Calculated properties

* TiCrC₂ (R3̄m): DFT (PBEsol) near-Fermi-level density of states (DOS, window half-width ≈ 0.2 eV) 0.479 states/eV per atom, Fermi-surface average of vF 2.858 10⁵ m/s
* PdAu (R3̄m): WC near-Fermi-level density of states (DOS, window half-width ≈ 0.2 eV) 0.648 states/eV per atom, Fermi-surface average of vF 5.170 10⁵ m/s
* ZrTi2N2O (I4mm), +1.5% biaxial strain in the (100) plane: DFT (r2SCAN) near-Fermi-level density of states (DOS, window half-width ≈ 0.2 eV) 0.477 states/eV per atom, E(ε) − E(0) 5.829 meV atom⁻¹, mean in-plane stress σ∥ (positive = tensile) 5.753 GPa
* In₂AsSb (C222): DFT (PBE) near-Fermi-level density of states (DOS, window half-width ≈ 0.2 eV) 0.416 states/eV per atom, Fermi-surface average of vF 9.609 10⁵ m/s
* SiGe₂C (P3m1): r2SCAN+rVV10 near-Fermi-level density of states (DOS, window half-width ≈ 0.2 eV) 0.345 states/eV per atom, Fermi-surface average of vF 7.367 10⁵ m/s
* Ta₃WHfC₅ (Imm2): DFT (PBEsol) near-Fermi-level density of states (DOS, window half-width ≈ 0.2 eV) 0.329 states/eV per atom
* SiGe (P6₃/mmc): DFT (PBEsol) near-Fermi-level density of states (DOS, window half-width ≈ 0.2 eV) 0.367 states/eV per atom, G_VRH 28.40 GPa, E_VRH 76.36 GPa, energy relative to the P3m1 phase 252.9 meV atom⁻¹, Poisson's ratio (Voigt–Reuss–Hill average) 0.344, aggregate compressional wave velocity VP 5.047 km/s
* Fe₄CoNi (Pm), [100]–[010] shear strain: +4.5%: vdW-DF-C09 near-Fermi-level density of states (DOS, window half-width ≈ 0.2 eV) 0.938 states/eV per atom, spin polarisation of the electronic states near the Fermi level -36.15 %, largest on-site spin moment 2.512 μ_B
* TiWN2 (P-6m2), at 4 GPa: DFT (LDA) near-Fermi-level density of states (DOS, window half-width ≈ 0.2 eV) 0.454 states/eV per atom, Fermi-surface average of vF 2.328 10⁵ m/s
* Fe4SeTe3 (P4mm), -4.5% uniaxial strain along [100], other dimensions held: PBE+D3(BJ) near-Fermi-level density of states (DOS, window half-width ≈ 0.2 eV) 0.609 states/eV per atom, spin polarisation of the electronic states near the Fermi level 11.65 %, largest on-site spin moment 2.074 μ_B, uniaxial stress (+ tensile, − compressive) -5.229 GPa
* Re₃Ir₅ (Pmm2): DFT (PBE) near-Fermi-level density of states (DOS, window half-width ≈ 0.2 eV) 0.706 states/eV per atom
* TaNbCN (R3m): rSCAN near-Fermi-level density of states (DOS, window half-width ≈ 0.2 eV) 0.272 states/eV per atom, Fermi-surface average of vF 8.136 10⁵ m/s
* LuCu₂Tl (Fm3̄m): PBE+D3(BJ) near-Fermi-level density of states (DOS, window half-width ≈ 0.2 eV) 0.304 states/eV per atom, Fermi-surface average of vF 7.989 10⁵ m/s
* Pt3Se4Te2, sheet: DFT (r2SCAN) near-Fermi-level density of states (DOS, window half-width ≈ 0.2 eV) 0.225 states/eV per atom
* W (tungsten): DFT (PBEsol) (remark: doubtful) near-Fermi-level density of states (DOS, window half-width ≈ 0.2 eV) 0.468 states/eV per atom
* AuTe₂I (Pmma), [010] axis strained uniaxially by -2.4%: PW91 (remark: doubtful) near-Fermi-level density of states (DOS, window half-width ≈ 0.2 eV) 0.104 states/eV per atom
* HfSc3N4 (Pm-3m), +1.5% uniaxial strain along [001]: revPBE near-Fermi-level density of states (DOS, window half-width ≈ 0.2 eV) 0.151 states/eV per atom, E(ε) − E(0) 2.725 meV atom⁻¹, uniaxial stress (+ tensile, − compressive) 4.806 GPa
* VWN₂ (Pmn2₁), +1.5% (001) biaxial strain: DFT (PBEsol) near-Fermi-level density of states (DOS, window half-width ≈ 0.2 eV) 0.636 states/eV per atom, E(ε) − E(0) 4.332 meV atom⁻¹, mean in-plane stress σ∥ (positive = tensile) 4.230 GPa
* TaRu₂ (Fd3̄m): DFT (PBE) near-Fermi-level density of states (DOS, window half-width ≈ 0.2 eV) 1.241 states/eV per atom
* HfSnSe₂Te₂, 2D form: DFT (PBEsol) (remark: doubtful) near-Fermi-level density of states (DOS, window half-width ≈ 0.2 eV) 0.197 states/eV per atom
* TiNbRu2 (Fm-3m): DFT (r2SCAN) (remark: doubtful) near-Fermi-level density of states (DOS, window half-width ≈ 0.2 eV) 0.780 states/eV per atom
* Pt2CuAl (P4/mmm), +3.6% uniaxial strain along [001]: DFT (PBEsol) near-Fermi-level density of states (DOS, window half-width ≈ 0.2 eV) 0.220 states/eV per atom, E(ε) − E(0) 7.809 meV atom⁻¹, uniaxial stress (+ tensile, − compressive) 5.387 GPa
* CaMnPb2 (I4/mmm), on the lattice of SrMnPb2: DFT (PBEsol) near-Fermi-level density of states (DOS, window half-width ≈ 0.2 eV) 0.758 states/eV per atom, spin polarisation of the electronic states near the Fermi level -15.46 %, largest on-site spin moment 3.967 μ_B
* Sc₂MnSiN₄ (P6̄m2): DFT (PBE) near-Fermi-level density of states (DOS, window half-width ≈ 0.2 eV) 0.210 states/eV per atom, spin polarisation of the electronic states near the Fermi level -40.99 %, largest on-site spin moment 3.397 μ_B